Calculated properties

Al [Fm-3m, No. 225], rhodium diffusion by exchange with a vacancy, on Al's site, paired with a vacancy of Al by PBEsol on r2SCAN geometries (remark: not checked against measurements) -> 3D migration barrier 1.43 eV, highest transition-state energy among the impurity hops, referenced to the ground-state impurity–vacancy complex 1.43 eV, solute–vacancy binding enthalpy at 0 K (positive when the pair is bound) -0.01 eV
TiB2 [P6/mmm, No. 191], gold diffusion by exchange with a vacancy, on Ti's site, paired with a vacancy of Ti by RPBE on r2SCAN geometries (remark: not checked against measurements; an upper bound; activation energies built on it missed their lab check) -> in-plane migration barrier, (001) plane 5.00 eV, Em (3D), upper bound 8.37 eV, highest transition-state energy among the impurity hops, referenced to the ground-state impurity–vacancy complex 0.69 eV
bcc Ta, rhenium–vacancy pair moving on the tantalum sublattice, path: the lowest for long-range travel by GGA-PBEsol -> migration energy barrier 1.96 eV
diffusion of the interstitial H along the coincidence interface of C54 TiSi2(001) with N-terminated wurtzite AlN(000-1), matched at 4:9 surface cells, rotated by 0.1°, AlN strained by 2.5% and 1.9%, with a the shortest axis and c the longest by r²SCAN (remark: this method missed its lab check; an idealized interface; some host atoms leave their sites in the lowest form) -> diffusion barrier along [110] 0.89 eV, activation energy for in-plane migration normal to [110] 0.94 eV, minimum migration barrier over directions, relative to the bulk value 0.50 eV, migration barrier in the easiest direction minus the bulk's, plus the segregation energy -0.28 eV
Pd2Si [P-62m, No. 189], diffusion of interstitial molybdenum by RPBE on r2SCAN geometries (remark: not checked against measurements; a lower, disordered structure isn't counted; the whole cell distorts, so it may depend on the cell's size) -> in-plane migration barrier, (001) plane 1.83 eV, solution energy at the highest saddle point, relative to bulk Mo 3.88 eV
Ta4N3 [I4/mmm], Rh migration by the interstitial mechanism, vacancy-ordered rock-salt structure by optB86b-vdW on r2SCAN geometries (remark: not checked against measurements) -> in-plane migration barrier, (001) plane 3.20 eV, Em (3D), upper bound 4.28 eV, solution energy at the highest saddle point, relative to bulk Rh 7.60 eV
diffusion of the pair of substitutional B and a vacancy on Si sites along the (011) twin boundary in MnP-type NiSi by r²SCAN (remark: not checked against measurements) -> diffusion barrier along [100] 1.17 eV, diffusion barrier along [01-1] 1.05 eV, minimum migration barrier over directions, relative to the bulk value 0.18 eV, migration barrier in the easiest direction minus the bulk's, plus the segregation energy -0.26 eV
Mo [Im-3m, No. 229], bismuth diffusion by exchange with a vacancy, on Mo's site, paired with a vacancy of Mo by RPBE on r2SCAN geometries (remark: not checked against measurements) -> 3D migration barrier 1.79 eV, highest transition-state energy among the impurity hops, referenced to the ground-state impurity–vacancy complex 0.28 eV, solute–vacancy binding enthalpy at 0 K (positive when the pair is bound) 0.98 eV
VN [P-6m2], Nb migration by the vacancy mechanism, on V's site, paired with a vacancy of V by PBEsol on r2SCAN geometries (remark: not checked against measurements; activation energies built on it missed their lab check) -> in-plane migration barrier, (001) plane 3.05 eV, Em (3D), upper bound 3.32 eV, highest transition-state energy among the impurity hops, referenced to the ground-state impurity–vacancy complex 3.05 eV
RuAl [Pm-3m, No. 221], beryllium diffusion by exchange with a vacancy, on Ru's site, paired with a vacancy of Ru by r²SCAN (remark: not checked against measurements; an upper bound; activation energies built on it missed their lab check) -> 3D migration barrier 2.39 eV, highest transition-state energy among the impurity hops, referenced to the ground-state impurity–vacancy complex 2.05 eV
Nb2N [P-31m, No. 162], diffusion of interstitial osmium by RPBE on r2SCAN geometries (remark: not checked against measurements) -> in-plane migration barrier, (001) plane 2.11 eV, 3D migration barrier 2.78 eV, solution energy at the highest saddle point, relative to bulk Os 7.21 eV
Mo2C [Pbcn, No. 60], yttrium diffusion by exchange with a vacancy, on Mo's site, paired with a vacancy of Mo, axes a < c < b by optB86b-vdW on r2SCAN geometries (remark: not checked against measurements; activation energies built on it missed their lab check) -> diffusion barrier along [001] 3.48 eV, Em (3D), upper bound 3.61 eV, highest transition-state energy among the impurity hops, referenced to the ground-state impurity–vacancy complex 2.98 eV
Ti2CN [I41/amd], Pt migration by the vacancy mechanism, an ordered alloy, on Ti's site, paired with a vacancy of Ti by optB86b-vdW on r2SCAN geometries (remark: not checked against measurements; activation energies built on it missed their lab check) -> 3D migration barrier 3.79 eV, highest transition-state energy among the impurity hops, referenced to the ground-state impurity–vacancy complex 1.79 eV
Ni2Al3 [P-3m1, No. 164], silver diffusion by exchange with a vacancy, on Ni's site, paired with a vacancy of Ni by PBEsol on r2SCAN geometries (remark: not checked against measurements; the whole cell distorts, so it may depend on the cell's size; an upper bound; activation energies built on it missed their lab check) -> diffusion barrier along [001] 2.74 eV, Em (3D), upper bound 2.87 eV, highest transition-state energy among the impurity hops, referenced to the ground-state impurity–vacancy complex 2.20 eV
Ta2AlC [P6_3/mmc, No. 194], diffusion of interstitial magnesium by RPBE on r2SCAN geometries (remark: not checked against measurements) -> in-plane migration barrier, (001) plane 0.48 eV, Em (3D), upper bound 8.38 eV, solution energy at the highest saddle point, relative to bulk Mg 3.42 eV
MgO [Fm-3m], Sb migration by the interstitial mechanism, path: the lowest for long-range travel, charge -1 by HSE06 (remark: not checked against measurements) -> migration energy barrier 0.78 eV, migration volume (positive if pressure raises the barrier) 4.3 Å^3, strain derivative of the migration barrier for biaxial strain in the (001) plane (tensile positive), minimum over orientations -91 meV/%, rate of change of the diffusion barrier with equibiaxial tensile strain in the (001) plane, highest value over orientations -46 meV/%, smallest signed change in migration barrier per unit tensile strain over all orientations, uniaxial stress along [110] -119 meV/%, maximum strain derivative of the migration barrier over orientations, uniaxial stress along [110] (tensile strain positive) 32 meV/%